DFT results

According to r²SCAN+D3(BJ)-ATM, phosphorus replacing oxygen (next to 2 Pt and 1 Ti) in tetragonal TiPtO₄ (I4₁md, No. 109) (1/24 substitution) has a substitutional energy of 3.69 eV.
At the LDA level, tetragonal ordered BiSb₂O₄Br₀.₅Cl₀.₅ (I4/mmm, No. 139) shows a theoretical energy band gap of 0.64 eV.
According to PBEsol, rhombohedral Au₃ZnSn₃ (R-3, No. 148) has a cell volume per atom of 22.3 Å^3/atom.
According to r2SCAN, an orthorhombic ordered Cs₀.₅Rb₀.₅Au(010) slab (Amm2, No. 38) (t_film = 12.3 Å) has a specific surface energy of 0.37 J/m^2.
At the MACE-MPA-0 (machine-learned potential) level, a neutral missing ruthenium atom in orthorhombic MgRuAs (Pnma, No. 62) (24-atom supercell, elemental reference states) shows a formation energy of 0.69 eV.
According to r²SCAN+SOC, tetragonal CaIrSn₃ (I4mm, No. 107) has a cell volume per atom of 25.1 Å^3/atom.
According to HSE06, a cubic Rb₂KCoH₆(110) slab (Fm-3m, No. 225) (t_film = 11.7 Å) has an E_vac − E_CBM of 1.36 eV.
At the r2SCAN level, rhombohedral Y₂Co₃Rh (R-3m, No. 166) (remark: not the ground state) shows a N(E) within ~0.4 eV of EF of 0.660 states/eV per atom, a DOS spin polarization near EF of -54.19 % and a largest single-site spin moment (m_max) of 1.693 μB.
At the r2SCAN level, W substituting for Ga in zinc-blende GaN (F-43m) (1 in 16) shows a cell parameter a of 4.530 Å, an average bond length at the dopant site (4 nearest neighbors) of 2.011 Å and a relative variation of the volume per atom of 2.173 %.
According to PBEsol, Ga4AlIn3As4Sb4 (Cm) has a formation energy of -0.01 eV atom⁻¹.
At the PBEsol level, monoclinic ordered Pb₃SnTe₁.₅S₀.₅Se₂ (Cm, No. 8) shows a mixing enthalpy with respect to R-3m Pb₃SnS₂Se₂ and R-3m Pb₃SnTe₂Se₂ of 8.555 meV atom⁻¹.
According to LDA, trigonal YScSb₂ (P-3m1, No. 164) (remark: doubtful: it includes the strain energy of another functional's geometry) has a formation energy of -1.06 eV atom⁻¹.
According to HISS, a tetragonal Nb₅Cr₄Al(110) slab (P4/mmm, No. 123) (t_film = 8.8 Å) (remark: doubtful: it includes the strain energy of another functional's geometry) has a specific surface energy of 2.87 J/m^2.
At the HSE06 level, orthorhombic ordered VMoGe₁.₅Si₂.₅ (Amm2, No. 38) shows a N(E) within ~0.4 eV of EF of 0.291 states/eV per atom.
According to mBEEF, a hexagonal Hg(10-11) slab (P6₃/mmc, No. 194) (t_film = 10.0 Å) has a workfunction of 4.44 eV. Experiment gives Hg (solid, R-3m) a work function of 4.49 eV.
According to AM05, a monoclinic BaAu₄As₂(010) slab (C2/m, No. 12) (t_film = 13.2 Å) has a workfunction of 3.80 eV.
At the PBEsol level, the (110) surface of TiNiCuAl (F-43m) (4.2 Å film) shows a specific surface energy of 2.04 J/m^2.
According to PBEsol, a neutral Al vacancy in KAlSiO4 (I-4) (28-atom cell, from the pure elements) has a formation energy of 13.53 eV.
According to HSE06, a neutral missing magnesium atom in tetragonal RbMgBi (P4/nmm, No. 129) (24-atom supercell, elemental reference states) (remark: doubtful: it includes the strain energy of another functional's geometry) has a formation energy of 2.49 eV.
According to r²SCAN+rVV10, platinum replacing silicon in gupeiite (Fe₃Si) (1/8 substitution) (remark: doubtful: it includes the strain energy of another functional's geometry) has a substitutional energy of 0.76 eV.
At the HSE03+SOC level, a cubic ReSeTe(001) slab (F-43m, No. 216) (t_film = 10.2 Å) shows a workfunction of 4.62 eV.
At the HSE06 level, the (100) surface of LuCoH3 (Cmcm) (3.5 Å film) shows a net magnetization of 0.20 μ_B/atom.
According to LDA, LaCuS2 (Pnma) (remark: doubtful: it includes the strain energy of another functional's geometry) has a formation energy of -1.48 eV atom⁻¹.
According to HISS, cubic W₄AlSe₈ (F-43m, No. 216) has a N(E) within ~0.4 eV of EF of 0.543 states/eV per atom.